Calculations on WCl5 adsorbed on a full inhibitor layer of butanethiol (bound by BuSH → C4H9* + S* + ½ H2; 2.7 per nm²), less one molecule per cell, on clean W(110) surface (1.48 nm² of surface per supercell) with r²SCAN+rVV10 (remark: not checked against measurements) yield an adsorption energy of the intact molecule, negative when bound of -4.96 eV.
Calculations on WF6 adsorbed on OH-terminated amorphous Al2O3 (7.2 OH nm⁻²) (1.11 nm² of surface per supercell) with rev-vdW-DF2//r²SCAN+rVV10 (remark: not checked against measurements; includes a surface proton's move; one patch of a glass that a learned potential made; the slab has a lower form) yield an adsorption energy of the intact molecule, negative when bound of -1.42 eV.
Calculations on (ethylcyclopentadienyl)(pyrrolyl)ruthenium adsorbed on a full inhibitor layer of acetic acid (bound by AcOH + OH* → C2H3O2* + H2O; 3.4 per nm²), less one molecule per cell, on amorphous SiO2 with 4.1 OH per nm² (1.45 nm² cell) with r²SCAN+rVV10 (remark: not checked against measurements; one patch of a glass that a learned potential made; the slab has a lower form) yield an adsorption energy of the intact molecule, negative when bound of -1.02 eV.
With rev-vdW-DF2//r²SCAN+rVV10, we obtain for MoO2Cl2 adsorbed on clean Ru(0001) surface (1.01 nm² of surface per supercell) (remark: this method missed its lab check on desorption; the adsorbed molecule has a nearly broken bond) an adsorption energy of the intact molecule, negative when bound of -3.06 eV.
Calculations on tricarbonyl(trimethylenemethane)ruthenium adsorbed on a full inhibitor layer of benzenethiol (bound by PhSH + NH2* → C6H5S* + NH3; 3.4 per nm²) on amorphous Si3N4 with surface densities of 4.3 NH2 and 4.3 NH per nm² (1.16 nm² of surface per supercell) with HSE06-D3(BJ)//r²SCAN+rVV10 (remark: not checked against measurements; one patch of a glass that a learned potential made; the slab has a lower form) yield an adsorption energy of the intact molecule, negative when bound of -0.52 eV.
With rev-vdW-DF2//r²SCAN+rVV10, we obtain for HfCl4 adsorbed on a full inhibitor layer of aniline (bound by aniline → C6H6N* + ½ H2; 4.3 per nm²) on bare NiAl(110) (0.92 nm² cell) (remark: not checked against measurements) an adsorption energy of the intact molecule, negative when bound of -0.31 eV.
With rev-vdW-DF2//r²SCAN+rVV10, we obtain for MoCl5 adsorbed on a full inhibitor layer of diethyl sulfide (bound by Et2S → C2H5S* + C2H5*; 2.6 per nm²), less one molecule per cell, on clean Mo(110) surface (1.54 nm² of surface per supercell) (remark: not checked against measurements; the reference layer relaxed to a lower form) an adsorption energy of the intact molecule, negative when bound of -6.08 eV.
Calculations on isopropanol adsorbed on pristine (100) surface of TiN (1.16 nm² of surface per supercell) with r²SCAN+rVV10 (remark: not checked against measurements; its electronic state is in doubt) yield an adsorption energy of the intact molecule, negative when bound of -0.95 eV.
With optB88-vdW//r²SCAN+rVV10, we obtain for tetrakis(dimethylamido)hafnium adsorbed on a full inhibitor layer of (diethylamino)trimethylsilane (bound by SiMe3(NEt2) + H* → SiC3H9* + C4H11N; 2.5 per nm²) on amorphous HfO2 with 6.7 OH per nm² (1.19 nm² cell) (remark: not checked against measurements; one patch of a glass that a learned potential made) an adsorption energy of the intact molecule, negative when bound of -1.15 eV.
Calculations on RuO4 adsorbed on a full inhibitor layer of diethyl sulfide (bound by Et2S → C4H9S* + ½ H2; 2.7 per nm²), less one molecule per cell, on clean Cu(111) surface (1.48 nm² of surface per supercell) with optB88-vdW//r²SCAN+rVV10 (remark: not checked against measurements) yield an adsorption energy of the intact molecule, negative when bound of -3.11 eV.